Simulation summary

Q: What does HSE06 give for a Ca-on-Zr substitution in monoclinic zirconia (overall spin moment 0 μB when the defect charge is 0, 1 μB when it is -1) (remark: one charge is never the lowest (negative U); one vibration describes it poorly; from an extrapolated curve; such values missed their lab check)?
A: The Huang–Rhys S of the final charge state 0 after a vertical transition at the geometry of charge state -1 is 43.

Q: What does LAK on r2SCAN geometries give for an In atom (bonded to 5 O; 3.47 Å from the defect) at an O vacancy holding two H (charge 0; as two H on metals; the missing O was bonded to 2 In and 1 Ga; nearest metals Ga at 1.8 Å, In at 2.3 Å, In at 2.4 Å, Ga at 3.2 Å and Ga at 3.4 Å) in a-InGaZnO4 (low density, 5.24 g/cc) (remark: such values missed their lab check, which had only other elements; a learned potential made the glass)?
A: The nuclear quadrupole interaction constant C_Q(¹¹⁵In) is 185 MHz.

Task: estimate the HSE06 on r2SCAN geometries result for Pb-substituted SiGe (F-43m, Si-site dopant fraction 6.25%, dopant concentration 1.5×10²¹ cm⁻³) (ordered-alloy model without spin-orbit coupling, periodic arrangement of neutral dopant atoms, undoped bulk r2SCAN cell dimensions) (remark: not checked against measurements).
Answer: energy shift of the top of the valence band on doping, with the cores of the host atoms lined up 0.110 eV, unfolded spectral weight of the valence band maximum 93 %, lead character of the valence band edge 6.8 %, CBM shift upon doping, with host-core alignment -0.005 eV, spectral weight retained by the conduction band edge 96 % and Pb contribution to the conduction band minimum 4.7 %

Task: estimate the r2SCAN+rVV10//rev-vdW-DF2 result for the reaction MoO2F2(g) + 1/2 chd(g) → Mo(s) + 1/3 C6H6(g) + CO2(g) + 2 HF(g) (chd: 1,3-cyclohexadiene) (remark: this method missed its lab check, putting depositions too far uphill).
Answer: reaction energy (electronic) 1.28 eV, reaction Gibbs energy at 200 °C with all gaseous species at partial pressures of 1 bar 0.16 eV, reaction Gibbs energy at 300 °C with all gaseous species at partial pressures of 1 bar -0.07 eV and reaction Gibbs energy at 400 °C with all gaseous species at partial pressures of 1 bar -0.29 eV

Q: What does r2SCAN+rVV10 give for the reaction O(g) → O(surface) on aluminum (100) surface, bare before adsorption, with 3.1 × 10¹⁴ O atoms/cm² adsorbed (in-plane supercell area: 1.27 nm2) (remark: this method missed its lab check; a rebuilt layer, which a real surface needn't reach)?
A: The mean ΔE_rxn from zero up to this coverage is -7.49 eV.

Q: What does r2SCAN+rVV10 give for a reconstruction of the clean β-phase Ga2O3 (010) face, after HF adsorption (15.3 molecules nm⁻²) (in-plane supercell area: 1.37 nm2) (remark: a rebuilt layer, which a real surface needn't reach; from a provisional projection)?
A: The bond-averaged F-Ga ICOHP for added F atoms with Ga coordination number 2 is -4.35 eV and the mean BO(F–Ga) by ICOBI, added F bonded to 2 Ga is 0.37.

Q: What does RPBE//rev-vdW-DF2 give for the reaction AlBr2I* → AlBrI* + Br* on Al/Sc-terminated Al3Sc(111) (remark: this method puts whole depositions too far uphill)?
A: The energy of reaction with all species adsorbed separately is -0.12 eV.

Q: What does LDA give for a perovskite cell of 8 CaTiO3 units with co-substitution of 1 Ti by Ga and 1 O by F (lowest-energy config. found, stress = 0, SG P1, pseudocubic a ≤ b ≤ c) (remark: not checked against measurements)?
A: The lattice parameter a is 3.749 angstrom, the unit-cell edge length b is 3.766 angstrom, the cell parameter along the c axis is 3.791 angstrom, the V_cell/Z is 53.52 Å^3, the ⟨B–X–B⟩ angle (B = octahedral cation, X = bridging anion) is 152.5 ° and the maximum lattice angle deviation from 90° is 1.3 °.

Q: What does r2SCAN give for monoclinic (P21/c) ZrO2 with Sc on 6.25% of the cation sites and compensating vacancies on 1.56% of the O sites (clamped to the polar phase's (001) plane at -3% biaxial strain, in its own lowest orientation, one quasi-random Zr30Sc2O63 cell) (remark: not checked against measurements)?
A: The pseudocubic lattice parameter, shortest axis is 4.919 angstrom, the intermediate axis length of the pseudocubic unit cell is 5.118 angstrom and the longest pseudocubic lattice constant is 5.447 angstrom.

Q: What does rev-vdW-DF2 give for BuNH2 adsorbed on bare W(110) (undissociated, 0.88 molecules/nm²) (remark: the same calculation in r2SCAN+rVV10 missed its lab check)?
A: The adsorption energy E_ads (negative = exothermic) is -1.60 eV.

Q: What does RPBE//rev-vdW-DF2 give for surface-bound Al(CH3) on the Al-terminated (001) plane of theta-phase CuAl2 (periodic surface cell of 1.46 square nanometres) (remark: not checked against measurements; at best metastable in rev-vdW-DF2)?
A: The E_form per adsorbate (mean, 10.9 nm⁻², reference states Al(s), CH4(g), H2(g)) is 1.14 eV.

Task: estimate the r2SCAN+rVV10 result for the band of the torsion of NH3 bonded to Al (mixed with the motion of the slab's own bonds; one mode per cell) on AlN(0001) covered by 3/4 ML NH2 + 1/4 ML NH3 at Al atop sites (slab model with a cell area of 1.0 nm²) (remark: not checked against measurements; the slab has an unscreened polarization field).
Answer: IR intensity per cell with the field normal to the surface 4.1 km/mol

Q: What does HSE06 on r2SCAN+rVV10 geometries give for the head-to-tail 90° domain wall on (011) in polar orthorhombic (Pca21) Hf0.5Zr0.5O2 (a twin that exchanges b and c, by the operation (-a,c,b), cations ordered in planes that alternate along a) (remark: not checked against measurements)?
A: The computed energy band gap (of a single domain, on the supercell's k-mesh) is 5.72 eV, the computed energy band gap (with the walls, on the supercell's k-mesh) is 5.30 eV, the valence band maximum relative to that of a single domain is 0.11 eV, the Ec − Ec(single domain) is -0.32 eV and the size of the potential step across the wall is 0.38 eV.

Q: What does r2SCAN give for interstitial O at the asymmetric 104° grain boundary (2 -3 5)/(-1 0 -1) in MnP-type NiSi (site ranked 111 of 156 from the most stable by a learned potential, 0.79 solute atoms per nm²) (remark: not checked against measurements; may depend on the cell's size)?
A: The impurity segregation energy measured from its most stable position in bulk NiSi (negative if trapped) is -0.24 eV.

Q: What does r2SCAN give for La2CCl (R-3m) (r²SCAN geometry)?
A: The (ρ₀λ)_a, constant mean free path is 15.9 ×10⁻¹⁶ Ω m², the ρ₀λ product along c (constant mean free path approximation) is 77.4 ×10⁻¹⁶ Ω m² and the resistivity × mean free path (constant MFP, based on direction-averaged conductivity) is 21.6 ×10⁻¹⁶ Ω m².

Task: estimate the r2SCAN+rVV10 result for a single Li adatom on free-standing pristine monolayer h-BN under 2% biaxial tensile strain (at the site where it adsorbs).
Answer: QTAIM charge of Li 0.18 e, Hirshfeld spin moment of Li 0.75 Bohr magnetons, total magnetic moment 1 Bohr magnetons and distance of closest approach between Li and N atoms 2.44 angstrom

Q: What does r2SCAN give for C on O's site next to a vacancy of O in α-Al2O3 (R-3c) (charge 0, C1 symmetry, local vibrational mode: the 2nd highest of 2, mainly a stretch of Al-C) (remark: its lab check passed, but had no case like this; may lie within the host's longitudinal optical band)?
A: The harmonic vibrational wavenumber is 894 cm⁻¹.

Task: estimate the ωB97X-D3(BJ) result for gaseous BeS⁺ (doublet, cation of: beryllium monosulfide).
Answer: r(Be-S) 1.839 angstrom

Task: estimate the TASK result for a Si vacancy near the interface of pseudomorphic Si0.75Ge0.25 on Si(001) (4.8 Å into the Si from interface 1, at a site bonded to 4 Si) (remark: one site in one model; one charge is only metastable; the same calculation in HSE06 missed its lab check).
Answer: E(+2/+1) − EV, with EV of Si0.75Ge0.25 -0.31 eV and E(+1/0) − EV, with EV of Si0.75Ge0.25 -0.26 eV

Q: What does RPBE-D3//r2SCAN+rVV10 give for F2 on pristine freestanding graphene (coverage 0.77 per nm², reacted: split into 2 × F (on C), 1 F-F bond opened) (remark: not checked against measurements; other products may be lower)?
A: The reactive chemisorption energy, gas-phase reference (negative = exothermic) is -1.72 eV.

Task: estimate the HSE06 on r2SCAN geometries result for a Ga atom (bonded to 5 O; 3.61 Å from the defect) at interstitial H (charge +1; as a hydroxyl; nearest metals Ga at 2.4 Å, In at 2.4 Å, Ga at 2.6 Å, Ga at 2.6 Å and In at 2.8 Å) in indium gallium oxide (amorphous, 2 In per 1 Ga) (remark: such values missed their lab check; a learned potential made the glass; includes a lasting rearrangement of the glass; the sign means little, as η is near 1).
Answer: ⁷¹Ga C_Q -13.5 MHz

Q: What does PBE0-D3(BJ) on r2SCAN+rVV10 geometries give for the reaction Si-CH3 + H2O → Si-OH + CH4 of one molecule with one Si-CH3 bond in Si30C10O55H30 supercell representing OSG (SiCOH) with 1 terminal methyl per 3 Si (at one 1.83 Å bond picked as typical, with the attacked Si bonded to O at 1.61, O at 1.63, O at 1.65 and C at 1.83 Å, and the leaving C to 3 H and 1 Si at angles of 110°, 111° and 112° to the bond) (remark: not checked against measurements; the glass is a bond-switching model)?
A: The energy of the pre-reaction complex relative to the gas-phase molecule and the bare glass is -0.42 eV.

Task: estimate the r2SCAN result for a Ga atom (neighbours O at 1.84, 1.88, 1.93 and 1.95 Å; nearest metal In at 2.97 Å; 1.8 Å from the defect) at an O vacancy (charge +1; the missing O was bonded to 1 In, 2 Ga and 1 Zn; nearest metals Ga at 1.8 Å, Ga at 1.9 Å, In at 2.2 Å, Zn at 2.2 Å and In at 3.7 Å) in amorphous InGaZnO_x (In/Ga/Zn molar ratio 2/1/1) (remark: a learned potential made the glass; this form is never the stable one in HSE06).
Answer: s contribution to the local spin moment in the PAW sphere 0.017 electrons, atomic p spin population (PAW sphere) 0.023 electrons and net spin of d character in the atom's projector augmented-wave sphere 0.013 electrons

Task: estimate the r2SCAN-D4//ωB97X-D3(BJ) (ωB97X-V for some structures) result for the gas-phase reaction MoOF4 + cyclo[OSiH2OSiH2OSiH2] → MoO(OSiH2OSiH2OSiH2F)F3 (second reactant: a molecular model of a siloxane ring of three Si; surface modeled: silica) (remark: not checked against measurements).
Answer: ΔH‡ (298 K, singlet path, vs. separated reactants) 20.5 kJ mol⁻¹